Calculated properties

Ge₅O₁₂H₄ (No. 2) was studied in r²SCAN+rVV10, where its enthalpy of formation equals -1.64 eV/atom. Within HSE, Mg₂C₃ (No. 12) is found to have a computed VBM–CBM gap of 2.30 eV.